## KAlSeTe (space group P2221)
r²SCAN results
formation enthalpy: -1.1 eV per atom

## Pt5Zn (space group P4/mmm)
vdW-DF-C09 results
formation enthalpy: -0.2 eV per atom

## orthorhombic Ag4 Be2 Ge1 S8 Si1 (space group Amm2)
HSE06 results
remark: doubtful: it includes the strain energy of another functional's geometry
formation enthalpy: -0.5 eV per atom

## Ba3CaSn2O9 (space group P-3m1)
PBEsol results
formation enthalpy: -2.3 eV per atom

## triclinic C14H4S12 (space group P-1)
r2SCAN+D3(BJ) results
formation enthalpy: 0.2 eV per atom

## monoclinic Ag1 La4 Pd1 Sn8 (space group Cm)
PBEsol results
formation enthalpy: -0.7 eV per atom

## rhombohedral Co1 Ni1 Si2 Ti2 (space group R3m)
vdW-DF-cx results
remark: doubtful: it includes the strain energy of another functional's geometry
formation enthalpy: -0.4 eV per atom

## CaO4 (space group P2/m)
rev-vdW-DF2 results
formation enthalpy: -1.2 eV per atom

## tetragonal Br2 H1 Tl1 (space group I4/mcm)
PET-OMat-S (machine-learned potential) results
formation enthalpy: -0.7 eV per atom

## trigonal C1 Ge1 Sn1 (space group P-3m1)
optB88-vdW results
remark: doubtful: it includes the strain energy of another functional's geometry
formation enthalpy: 0.6 eV per atom

## trigonal Hf1 S8 Sn1 Ti2 (space group P3m1)
rev-vdW-DF2 results
formation enthalpy: -1.3 eV per atom

## orthorhombic Hg1 Pb1 Sn1 Te3 (space group Imm2)
PBEsol results
formation enthalpy: -0.2 eV per atom